Simulation summary

Crystal  Space group  Functional  Result
Ba3B2S6  #12  r²SCAN+rVV10  electrons per atom (filled shells, Ba 5p) 6.0; band centre from the valence band top (filled shells, Ba 5p) -12.28 eV; electrons per atom (filled shells, B 2p) 2.3; electrons per atom (filled shells, S 3p) 4.9; band centre from the valence band top (filled shells, S 3p) -2.13 eV
Sn2BaK2S4  #12  r²SCAN+rVV10  hole mass (along b) 0.26 m_e; hole mass (at 3° from a) 1.5 m_e; hole mass (at 3° from the normal to the ab plane) 12 m_e
MgNiMnO9P2  #62  r²SCAN+U  mean Bader basin volume (Mg) 5.5 Å³; mean Bader basin volume (Ni) 8.7 Å³; mean Bader basin volume (Mn) 6.9 Å³; mean Bader basin volume (P) 2.7 Å³; mean Bader basin volume (O) 13.9 Å³
CaSrNF  #160  r²SCAN  mean electron effective mass 0.44 m_e